Calculated properties

Compound; Symmetry; System; Theory; Remark; Result
Nb5In3; Cmmm; -; PET-OMAD-S (machine-learned potential); -; "shear modulus (Hill average) 52.76 GPa; Young's modulus (Hill average) 140.7 GPa; Poisson's ratio (Hill average) 0.334; longitudinal speed of sound in a polycrystal 4.846 km/s; transverse speed of sound in a polycrystal 2.421 km/s; elastic Debye temperature 304.9 K"
Zr6GaP2; P-62m; +1.5% equibiaxial strain in (0001); LDA+SOC; -; volume 19 Å³ per atom
magnesium boron nitride; P4/mmm; +1.5% equibiaxial strain in (100); SOGGA11; -; "energy relative to the unstrained cell 4.287 meV/atom; mean in-plane stress, positive in tension 4.374 GPa"
Ru9Al; P-6m2; -1% equibiaxial strain in (11-20); r2SCAN; -; "lattice constant a 2.708 Å; lattice constant c 20.92 Å; density 11.61 g/cm³; mean distance to the nearest neighbour 2.608 Å; shortest distance from Al to its first shell of neighbours 2.587 Å; longest distance from Al to its first shell of neighbours 2.743 Å"
Pd8Mn; I4/mmm; AFM, alternating (110) planes; HSE06; doubtful: it includes the strain energy of another functional's geometry; energy relative to the ferromagnetic start 180.0 meV per Mn atom
Hf2Au4Cd3; P-3m1; -; PET-MAD-S 1.6 (machine-learned potential); -; "shear modulus (Hill average) 27.06 GPa; Young's modulus (Hill average) 75.05 GPa; elastic constant C11 175.8 GPa; elastic constant C12 91.54 GPa; elastic constant C13 80.76 GPa; elastic constant C33 144.4 GPa"
Cu2CdGeTe4; I-4; -; HSE06; doubtful: it includes the strain energy of another functional's geometry; formation energy -0.3 eV per atom
C6H2F4O2; P21/c; 1 GPa; HSE06+D3; -; "longest distance from H to its first shell of neighbours 0.986 Å; change in volume -6.009 %"